formula	symmetry	functional	result
niobium ditelluride	R3m	r2SCAN+rVV10	spectral reflectance R(λ) at 450 nm 36 %; spectral reflectance R(λ) at 550 nm 40 %; spectral reflectance R(λ) at 633 nm 37 %; spectral reflectance R(λ) at 650 nm 37 %
ZnBeTe2	Pna2_1	r2SCAN+rVV10	NN Be–Te separation 2.44 angstrom; NN Zn–Te separation 2.63 angstrom